DFT-PBEsol predicts that the Li_Ga defect in β-gallium(III) oxide (space group C2/m) (Ga_tet site, -2 charge state) has a minimum principal value of the onsite force-constant tensor Φ_ii of the lithium atom of 5.0 eV/Å², a middle eigenvalue of the on-site force-constant matrix of Li of 5.7 eV/Å² and an on-site force constant of Li along the stiffest direction of 7.5 eV/Å².